DFT results

r2SCAN meta-GGA run on SnSi5C3Ge3 (Cm) finished: a-axis lattice constant = 18.76 Å, b = 3.545 Å, lattice parameter c = 6.198 Å, conventional unit cell angle β = 109.3 °
DFT (PBEsol) run on Cu3Al (P21/m) finished: a-axis lattice constant = 4.254 Å, b = 2.728 Å, lattice parameter c = 8.622 Å, crystallographic density Dx = 7.437 g/cm³, mean distance to the closest neighbouring atom = 2.499 Å, conventional unit cell angle β = 103.8 °